According to r2SCAN+rVV10, ZrTiSi2 (Pmmn) (remark: doubtful: it includes the strain energy of another functional's geometry) has a formation energy per atom of -0.58 eV/atom.

At the DFT-PBE level, Nb3Sr2BaO9 (P4/mmm) shows a formation energy per atom of -2.86 eV/atom.